Within G0W0 from r2SCAN, monoclinic In5As3S3 (Cm) is found to have a theoretical minimum direct gap minus fundamental gap from G0W0, excluding exciton binding of 0.00 eV. orthorhombic Cu2SnSe2S (Cmc2_1) was studied in the study of doping limits (r2SCAN+rVV10, against HSE06's band edges), where its n-type doping limit (E_CBM − EF) equals -0.21 eV and its p-type Fermi-level pinning energy above the valence-band maximum equals -0.46 eV. Within G0W0 with the Bethe-Salpeter equation (from r2SCAN), rhombohedral NaLuS2 (R-3m) (remark: estimated for the indirect exciton, with the direct one at 4.57 eV) is found to have a theoretical optical energy gap from BSE on top of G0W0 of 3.52 eV. The (100) surface of ZrMnIr (Imma) (slab: large) was studied in DFT (r2SCAN), where its H2O adsorption energy (r2SCAN) equals -1.08 eV, its NH3 adsorption energy (r2SCAN) equals -1.26 eV and its r²SCAN relative adsorption energy ΔΔE_ads(H2O − NH3) equals 0.178 eV. monoclinic Ag2Ga2SeS3 (C2) was studied in DD-RSH-CAM with spin-orbit coupling, where its theoretical bandgap equals 2.55 eV. Zr2CuGe4 (Amm2) was studied in r2SCAN+rVV10, where its density ρ equals 7.34 g/cc, its formation energy with respect to competing phases equals 230 meV atom⁻¹, its atomization energy per atom equals 4.98 eV per atom and its total DOS at the Fermi energy equals 0.42 per eV per atom. Within DFT (PBEsol), a (111)-oriented surface of orthorhombic Sr2NiGe3 (Fmmm) (different cut, spin-unpolarized) is found to have an E_surf of 0.91 J m-2. Within DFT (r2SCAN), orthorhombic MgZn3O4 (Pmn2_1) is found to have a density ρ of 5.00 g/cc, a formation energy with respect to competing phases of 24 meV atom⁻¹ and an atomization energy per atom of 4.13 eV per atom. Within DD-RSH-CAM with spin-orbit coupling, rhombohedral InGaAsP (R3m) is found to have a theoretical bandgap of 0.57 eV. A nickel dopant on a gallium site in monoclinic AgGaTeS (Cc) was studied in r2SCAN+rVV10, against HSE06's band edges, where its acceptor level above the VBM equals 0.52 eV, its min(ET − EV, EC − ET) for the deepest defect level equals 0.52 eV, its defect luminescence band maximum equals 0.95 eV and its classical barrier for nonradiative carrier capture equals 1.42 eV. tetragonal Pr2MgSb4 (P-4m2) was studied in r2SCAN+rVV10 (remark: 4f levels left out), where its theoretical bandgap equals 0.00 eV. Within DFT (r2SCAN), rhombohedral Sc3IrO6 (R-3) is found to have a volume per atom of 11.7 Å^3/atom.